Calculations on a (001)-oriented O4 Ru1 Ti1 surface (P2_1/c) (9.7 Å film) with DFT-LDA yield a WF of 6.02 eV. Calculations on Ag1 Li5 O4 (C2/m) with TASK yield a calculated energy gap of 2.00 eV. With r²SCAN, we obtain for a (010)-oriented slab of Au3 In5 Sn1 (about 14 Å thick ({110} on the underlying cubic axes)) a DOS near E_F (about ±0.2 eV) of 0.384 states/eV per atom. With WC, we obtain for a (110)-oriented In1 Sn1 surface (I4_1/amd) (8.6 Å film) (remark: doubtful: it includes the strain energy of another functional's geometry) a surface energy of 0.50 J/m2. Calculations on a neutral As vacancy (site 4 of 6) in NbMo3As6 (Cm) (30-atom cell, from the pure elements) with r²SCAN+D3(BJ)-ATM yield an E_f of 3.14 eV. With MACE-MPA-0 (machine-learned potential), we obtain for a (100)-oriented Al1 Ga2 Sb3 surface (Cmc2_1) (13.0 Å film) a surface energy of 0.40 J/m2. With GGA-PBEsol, we obtain for Hf5MoN6 (P-62m) a ΔH_f of -1.61 eV/atom. With HISS, we obtain for the point defect Ge(Al) in A15 V3Al (12.5% Ge) a DOS near E_F (about ±0.4 eV) of 0.966 states/eV per atom. With r²SCAN, we obtain for a (100)-oriented Ba1 Bi1 Cd1 P1 Sr1 surface (Cmc2_1) (9.2 Å film) a surface energy of 0.67 J/m2. With MACE-MPA-0 (machine-learned potential), we obtain for CoAg2Ni6Cu6 (Fmm2) a transverse elastic wave velocity in the polycrystal of 2.521 km s⁻¹ and a θ_D from the mean sound velocity of 364.0 K. With GGA-PBEsol, we obtain for La1 Mn2 Rh3 (P6/mmm) a DOS near E_F (about ±0.4 eV) of 0.766 states/eV per atom, a DOS spin polarization near E_F of 13.90 % and a largest local magnetic moment (spin contribution) of 3.149 Bohr magnetons. With HSE, we obtain for the (110) surface of MgYScAl (F-43m) (7.5 Å film) (remark: doubtful: it includes the strain energy of another functional's geometry) a surface energy of 1.19 J/m2.